| Compound | System | Method | Remark | Result |
|---|---|---|---|---|
| Si(110):H with one H bonded to each outermost Si | reaction Si-H* + MoO2Cl2 → Si-MoO2Cl* + HCl (ligand exchange on a hydrogen-ended surface), lateral cell area of 1.25 nm² | HSE06-D3(BJ)//r2SCAN+rVV10 with a CCSD(T) cluster correction | not checked against measurements | desorption energy of the gas-phase product 0.17 eV |
| amorphous SiO2 surface with an OH density of 4.1 nm⁻² | etch step (*O)3Si(OH) + HF(g) + H2O(g) → (*O)2SiF(OH) + *OH + H2O(g) (HF breaking the Si-O back bond, with H2O as the proton's relay), starting geometry around one Si atom: Si-O bonds of 1.59, 1.61, 1.64 and 1.65 Å, in a cell of 1.45 nm² | r2SCAN+rVV10 | not checked against measurements; a better way to the gas may need less; one patch of a glass that a learned potential made; one site of one small amorphous model; the surface is metastable, as it has a lower form | desorption energy of the volatile product 0.79 eV |